DFT results

Calculations on TiNb2Co2NiSi3 in Pnma, no. 62 with r2SCAN yield a r2SCAN full-QHA average linear CTE at 300 K of 7.4 ppm/K and a fraction of the positive contribution to thermal expansion canceled by modes with negative Grüneisen parameters at 300 K (r2SCAN) of 0.00 %.